DFT results

Sm₂MnGa₆ (#225)
functional: DFT-r2SCAN
mean Bader basin volume (Sm): 19.1 Å³
mean Bader basin volume (Mn): 13.9 Å³
mean Bader basin volume (Ga): 19.8 Å³

PbY₂O₅ (#55)
functional: DFT-r2SCAN
formation energy: -2.78 eV/atom

LaGeS₃ (#14)
functional: r2SCAN shifted to the HSE06 gap
onset of direct absorption at 1 per μm: 3.21 eV
computed onset above band gap: 0.31 eV
onset of direct absorption at 10 per μm: 3.52 eV
direct absorption at 589 nm: 0.00 per μm
efficiency of an ideal solar cell 0.5 μm thick by direct absorption: 2.5 %

AcPdP (#187)
functional: DFT-r2SCAN
volume: 22.9 Å³/atom

ScMo (#129)
functional: DFT-r2SCAN
quadrupole coupling size (Mo): 3.32 MHz
highest NQR line (Mo): 0.995 MHz

La4PtSn3 (Pmm2)
functional: DFT-r2SCAN
log moment slope with log volume: -2.32
hydrostatic bulk modulus: 62.4 GPa

rutile PdO₂
functional: DFT-r2SCAN
reflectance (450 nm): 38 %
reflectance (550 nm): 34 %
reflectance (633 nm): 26 %
reflectance (650 nm): 26 %

ZnNiSi2O6 (C2/c)
functional: r2SCAN+U
elastic constant (C46): 6.0 GPa